compound; symmetry; theory; result
Ba2MgMoO6; Fm-3m; r²SCAN; "mass density 6.14 g/cm3; energy above the convex hull of competing phases -38 meV/atom; E_coh 5.74 eV/atom"
NbPt6Ga; Fm-3m; r²SCAN; "mass density 18.06 g/cm3; energy above the convex hull of competing phases 62 meV/atom; E_coh 5.97 eV/atom; density of states at the Fermi energy 0.30 per eV per atom"
Ag2HgSiTe3Se; Cm; HSE; calculated band gap 0.93 eV
Sc3OsC4(0 0 1) surface; Immm; r²SCAN; γ_surf 1.93 J/m²
ordered Cs0.75Na0.25Pb; Cmcm; HSE; calculated band gap 0.87 eV
K2Mn3O7; P-1; r²SCAN; formation energy -2.05 eV/atom
Na2BaS2; P-3m1; r²SCAN+rVV10; "mass density 3.08 g/cm3; energy above the convex hull of competing phases 6 meV/atom; E_coh 3.86 eV/atom"
Pt5InSi; P4/mmm; r²SCAN; bulk modulus B0 221 GPa
LuCoAl; Amm2; r²SCAN; "relative volume expansion due to spin polarization 2.58 %; magnetic deformation ΣM 1.24 %"
Ca2NiAlO5; Ima2; r²SCAN; "largest local moment 1.01 μB; magnetisation μ0M 0.11 T; magnitude of the spin polarization at the Fermi level 100 %; min(E_non-FM) − EFM 14 meV per magnetic atom"
SiPN3(1 1 0) surface; Pmn21; r²SCAN; ionization potential 7.12 eV
tristrontium aluminate; C2/m; r²SCAN; "mass density 3.47 g/cm3; energy above the convex hull of competing phases 244 meV/atom; E_coh 5.66 eV/atom"